Calculated properties

a-HfO$_2$ with a surface OH coverage of 6.7 per nm², full inhibitor layer of FC6H4NH2 (bound by FC6H4NH2 + OH* → C6H5NF* + H2O), 1.19 nm² surface unit cell, packing density 3.3 molecules/nm²; HSE06-D3(BJ)//r²SCAN+rVV10 (remark: r2SCAN+rVV10 missed its lab check on layers' densities and losses; one patch of a glass that a learned potential made); mean reaction energy per molecule -0.01 eV